r2SCAN+U gives CuCrO2 [P63/mmc] a K/μ of 2.85, a speed of longitudinal sound waves of 6.73 km/s, a speed of sound (transverse waves) of 3.29 km/s, a v_m of 3.70 km/s, a θ_Debye of 496 K and a κ_ph,min of 1.5 W/m-K. DFT (r2SCAN) gives Sr₄Au₃Ge [Pmm2] an ε_1 at 633 nm of -2.4 and an imaginary part of the dielectric function at 633 nm of 10.